First-principles data

a-Si3N4 with 4.3 F/nm² and 4.3 NH/nm², reaction Hf(OtBu)4 → Hf(OtBu)3* + OtBu* (opening one of the surface's Si-N bonds; Hf(OtBu)4 = tetrakis(tert-butoxo)hafnium), 1.16 nm² cell; r2SCAN+rVV10 (remark: its edge-sharing tetrahedra may be unusually reactive; one patch of a glass that a learned potential made; the slab has a lower form); Hf–N bond length of the newly formed bond in the product: 2.07 Å; O–Si bond length of the newly formed bond in the product: 1.63 Å